Computed values

According to r²SCAN, the (21-30) surface of Mg3ReH7 [P63/mmc] (ending in half a plane of H over 2 H (out of Mg2H3), Mg2H (out of Mg2H3), half a plane of H and Mg2Re2, from the bulk band edges) has a conduction band minimum below the vacuum level of 1.9 eV.

At the DD-RSH-CAM level, the point defect Sn_In in Ba₄In₂Te₂Se₅ [P4/mbm, #127] shows a transition level ε(0/+) measured from the VBM of 1.80 eV, a transition level ε(0/+) measured down from the CBM of 1.28 eV, a transition level ε(-/0) measured from the VBM of 1.96 eV and a transition level ε(-/0) measured down from the CBM of 1.12 eV.

According to r2SCAN with HSE06 band edges, the point defect Mo_Nd in NdMoO₄Br [P-1, #2] (on the 2i (0.1, 0.36, 0.23) site) (remark: further charges may be stable; 4f levels left out) has a transition level ε(-/0) measured from the VBM of 2.67 eV and a transition level ε(-/0) measured down from the CBM of 0.39 eV.

At the r2SCAN+rVV10 with HSE06 band edges level, the point defect N_Se in ordered ZnTe₀.₅Se₀.₅ [R3m, #160] shows a transition level ε(-/0) measured from the VBM of 0.06 eV and a transition level ε(-/0) measured down from the CBM of 1.48 eV.